First-principles data

| compound | case | theory | remark | A_iso(²⁹Si) [MHz] | ²⁹Si anisotropic HFCC A_aniso (A∥ = A_iso + 2A_aniso) [MHz] |
|---|---|---|---|---|---|
| c-Si | palladium on a lattice site next to a hydrogen interstitial, charge 0, spin 1/2, about C1 symmetry, nucleus: Si with 3 Si at 2.33 to 2.37 Å, 1 Pd at 2.41 Å and 1 H at 2.57 Å, with the most spin | PBEsol on HSE06 geometries | the isotropic part lacks core polarization | -103 | -22.6 |